Calculated properties

At the PBEsol level, Co3Rh4Be3 (P4/mmm) shows a formation energy of -0.32 eV per atom.
At the PET-MAD, harmonic, on a structure that the potential relaxed and DFT didn't level, Hg2GeBi4 (Pm) shows a lowest optical phonon at Γ (negative if imaginary) by a learned potential of 6 cm⁻¹, a highest phonon at Γ without the LO shift by a learned potential of 278 cm⁻¹, a lowest phonon among the waves that double the cell (negative if imaginary) by a learned potential of 3 cm⁻¹ and a top of the phonon spectrum by a learned potential of 278 cm⁻¹.
At the r2SCAN level, ScFe2 (Fd-3m) shows a bulk modulus of 113 GPa.
At the r2SCAN level, the (11-21) surface of Be7BO7N (P3m1) (remark: may be polar) shows a surface energy of 1.93 J/m².
At the r2SCAN level, the (021) surface plane of Fe4ZrSi2 (Pnnm) shows a surface energy of 2.34 J/m².
According to r2SCAN+rVV10, MgSbTe3 (C2/m) (no spin) has a volume of 30.0 Å³ per atom.
According to r2SCAN+U, TiGaScO5 (P21/c) (no spin) has a density of 4.28 g/cm³.
At the r2SCAN+rVV10 level, GaNaSe2 (I4/mcm) (remark: the crystal is unstable) shows an energy given off on taking up O2 of 4.59 eV per molecule.